Compound; Case; Method; Remark; Isotropic ¹¹⁹Sn hyperfine coupling constant A_iso [MHz]; ¹¹⁹Sn dipolar hyperfine coupling T (A∥ = a_iso + 2T) [MHz]
tetragonal rutile O2Sn; substitutional Ga on the Sn site, charge 0, spin 1/2, about C2v symmetry, nucleus: Sn with 6 O at 2.02 to 2.19 Å, 2.19 Å from the atom with the most spin, mean of 2 alike; DD-PBE0 on HSE06 geometries; the isotropic part lacks core polarization; 120; 6.29